Computed values

Compound & Symmetry & System & Functional & Remark & Average electron effective mass [mₑ] \\
\hline
CuCNSe & R3m, no. 160 & with the lattice vectors of CuCNS & GGA-PBEsol & - & 1.06 \\
matlockite-type PbFBr & - & with the lattice vectors of PbFCl & SCAN & - & 0.40 \\
Sc2GeSiO7 & Cm, no. 8 & - & r2SCAN+rVV10 & - & 2.12 \\
CdHg3Zn2S6 & P3m1, no. 156 & - & GLLB-SC & - & 0.10 \\
Sc2GaAl3N6 & Cm & +2% biaxial strain in the (100) plane, other dimensions held & GGA-PBE & - & 0.31 \\
Ti4Pt3NiGe4 & R3m & +3% biaxial strain in the (0001) plane & r2SCAN meta-GGA & doubtful: the k-points may have missed a band edge, or a crossing of bands & 2.83 \\
Sc3Ti2N3O4 & I-4m2 & - & GGA-PBEsol & - & 0.65 \\
LaYIn2O6 & P3m1, no. 156 & 3 GPa & r2SCAN meta-GGA & - & 0.36 \\
W2Mo2Se7Te & P3m1 & +3% biaxial strain in the (0001) plane & GFN1-xTB (tight binding) & - & 1.06 \\
NaAgH2O2 & P2_12_12, no. 18 & uniaxial strain ε = +3% along [100] & GGA-PBE & - & 1.58 \\
GeSb2Se4 & R3m, no. 160 & - & GGA-PBE & doubtful: the gap is so narrow that the bands may be inverted & 0.18 \\
PbSrTiSnO6 & P4/mmm & - & vdW-DF-C09 & - & 0.45 \\